Simulation summary

AbA-BcB-CbC-BaB-stacked 4-layer MoSe2, sites lettered from the bottom, anions in capitals; r2SCAN+rVV10; lattice constant (fixed at the lone layer's): 3.302 Å
clean (110)-oriented RuAl surface, surface Ru atom (bonded to 6 Al and 4 Ru, and to 2 C of the adsorbate; 0.2 Å above the adsorbate-free surface's top heavy atom) beside intact adsorbed hexafluoroacetylacetone (enol), coverage 1.00 per nm²; PBEsol ΔSCF on r2SCAN+rVV10 geometries (remark: its lab check passed, but had no case like this; its calibration, in a metal, may not carry over); core-level Ru 3d5/2 binding energy (from the Fermi level, calibrated to one measured line): 278.99 eV
Si-Si oxidation in the Si(OH)3-SiH3 silicon cluster model by H2O2(aq), 2 further explicit waters, etchant at 1 mol/L, multistep oxidation; DLPNO-CCSD(T)/CBS//B3LYP-D4 plus ωB97M-V/SMD solvation (remark: this method missed its lab check); Gibbs energy barrier at 25 °C (largest rise from the reactants or any minimum reached first): 88.0 kJ/mol; log10 of the Eyring rate per bond in s⁻¹ (25 °C, 1 mol/L of etchant): -2.6
clean Ru(0001), C atom (in C8H20N2Si; bonded to N and 3 C; C-N 1.48 Å, C-C 1.53 Å) of reacted SiH2(NHtBu)2 (split into C8H21N2Si (on Ru) and H (on Ru)), coverage 0.63 per nm²; PBEsol ΔSCF on r2SCAN+rVV10 geometries (remark: not checked against measurements; other products may be lower; a charge-transfer final state, so the main line may lie higher); core-level C 1s binding-energy shift (relative to C bonded to N and 3 C in gaseous SiH2(NHtBu)2, after adding the adsorbate-free surface's work function): -0.28 eV
amorphous Si3N4 with 4.3×10¹⁴ cm⁻² NH2 and 4.3×10¹⁴ cm⁻² NH, reaction [C4H7O2]* + MoCl5 → Cl* + [C4H7O2]MoCl4 at a full inhibitor layer of butanoic acid (bound by nPrCOOH + NH2* → C4H7O2* + NH3; 4.3 per nm²), 1.16 nm² cell, gas at 10 Pa; transition-state theory on rev-vdW-DF2//r2SCAN+rVV10 (remark: not checked against measurements; a structure isn't fully relaxed; from a constrained structure, not a true saddle; its edge-sharing tetrahedra may be unusually reactive; its electronic state is in doubt; one patch of a glass that a learned potential made; other bonds change too; the final products' energy is unknown; the slab has a lower form; with estimated vibrations); log10 of the net rate per site in s⁻¹, ignoring competing reactions (250 °C): -38.0; log10 of the net rate per site in s⁻¹, ignoring competing reactions (400 °C): -30.0; log10 of the net rate per site in s⁻¹, ignoring competing reactions (550 °C): -24.9
Cu atom occupying an Ti site in amorphous Ru50Ti50, mean over sites; RPBE on r2SCAN geometries (remark: not checked against measurements; a learned potential made the glass; only 1 site gave a value); substitution energy (against bulk Cu and bulk Ti): 0.97 eV
clean (100)-oriented TiN surface, N atom (bonded to 2 C and Si, and to Ti of the surface) of intact adsorbed SiMe3(NMe2), coverage 0.86 per nm²; PBEsol ΔSCF on r2SCAN+rVV10 geometries (remark: not checked against measurements; the hole is probably overscreened in this small cell); core-level N 1s binding-energy shift (relative to N bonded to 2 C and Si in gaseous SiMe3(NMe2), after adding the adsorbate-free surface's work function): -0.44 eV
Cd-substituted wurtzite ZnS (25% cation-site substitution), stress-free, one quasi-random Zn36Cd12S48 cell, single domain; HSE06 hybrid DFT (remark: not checked against measurements); piezoelectric constant e33: 0.23 C/m²; piezoelectric constant e31: -0.16 C/m²; piezoelectric constant e15: -0.12 C/m²; piezoelectric constant e31,f of a clamped film: -0.24 C/m²
Mo(110) with a terrace Cl coverage of 0.9 nm⁻², etch step *MoCl2 + *Cl → MoCl3(g) (the Mo is an adatom, and takes Cl from the terrace), 1.12 nm² cell; RPBE//r2SCAN+rVV10 (remark: not checked against measurements; other bonds change too; the open-shell product is less sure); reaction energy (to the separated products): 3.95 eV; desorption energy of the gaseous product: 3.59 eV; desorption energy of the gaseous product (from its lowest adsorbed form found): 3.36 eV
gaseous GaCl2(OH2)⁻, singlet, in loosely held pieces, anion of: aquadichlorogallium; ωB97X-D3(BJ); Hirshfeld charge on the Ga atom: -0.01 e; Hirshfeld charge on each Cl atom: -0.42 e
dissociation of rearranged CBr2I2⁺ into CBr2I and I⁺ in the gas phase; ωB97M-V//ωB97X-D3(BJ) (remark: not checked against measurements); dissociation energy at 0 K: 2.76 eV
copper dialuminide (space group I4/mcm), V_Al–S complex, S next to 4 Al and 2 Cu, including the vacancy's formation, S taken from H2S with release of H2, removed Al referred to the pure element; PBEsol on rescaled r2SCAN geometries (remark: not checked against measurements); solution energy (without zero-point energy): 0.64 eV; solution energy (with zero-point energy from r2SCAN): 0.55 eV